Simulation summary

compound, symmetry, system, theory, remark, heat of formation [eV per atom], experimental value
TiTe3, P4/mmm, -, DFT-PBEsol, -, 0.0, -
intermetallic MnNi5Pd2, I4/mmm, -, PET-OMat-S (machine-learned potential), -, 0.0, -
Ba3As2N, P-62m, -, PET-OMat-S+D3(BJ) (machine-learned potential), -, -0.8, -
MgS (magnesium monosulfide), P63mc, relaxed from P63mc, DFT (r2SCAN), -, -1.7, MgS (Fm-3m): formation enthalpy -346 kJ/mol (298.15 K)
intermetallic CuSnBi, Fddd, -, DFT-PBEsol, -, 0.1, -
Cd6S4SeTe, P3m1, -, PET-OMat-S (machine-learned potential), -, -0.6, -
intermetallic SrAg6Sn2, P4/mmm, -, hybrid DFT (HSE06), -, -0.2, -
intermetallic Ag3LaZr2, P4/mmm, -, SevenNet-l3i5 (machine-learned potential), -, -0.1, -
intermetallic Ni3CdAl2, P4/mmm, -, DFT-PBEsol, -, -0.5, -
SnGe3C10, R3m, -, hybrid DFT (HSE06), doubtful: it includes the strain energy of another functional's geometry, 0.9, -
Sr2La2CoW2O12, R-3m, -, DFT (r2SCAN), -, -2.9, -
lanthanum iron boride La2Fe17B3, R-3m, -, DFT-PBE, -, 0.0, -
Sc8AsP5S2, Immm, -, DFT-PBEsol, -, -1.7, -
strontium lanthanum hafnium oxide SrLa2HfO6, R-3, -, DFT (LDA), doubtful: it includes the strain energy of another functional's geometry, -3.7, -
hafnium titanium nitride HfTi2N2, Immm, -, optB88-vdW, -, -1.8, -
zirconium niobium nitride Zr4NbN4, I4/m, -, RPA@r2SCAN, -, -1.6, -
Ti3Co2Cu3, P-62m, -, MACE-MPA-0 (machine-learned potential), -, -0.2, -
gallium bismuth selenide Ga2Bi2Se5, P-3m1, -, TM, doubtful: it includes the strain energy of another functional's geometry, -0.4, -
intermetallic TiNi4Au, F-43m, -, SCAN, doubtful: it includes the strain energy of another functional's geometry, -0.3, -
intermetallic MnPt7, Cmmm, -, optPBE-vdW, doubtful: it includes the strain energy of another functional's geometry, -0.1, -
K2FeO2F4, C2/m, -, hybrid DFT (HSE06), -, -1.7, -
Zn2CdHg2Se2Te3, P1, "P1 site ordering, fraction of unlike pairs = 59%", DFT-PBEsol, -, -0.3, -
intermetallic Au2CuSn, P4/mmm, -, hybrid DFT (HSE06), -, 0.0, -
KScSeTe, R3m, -, hybrid DFT (HSE06), -, -1.6, -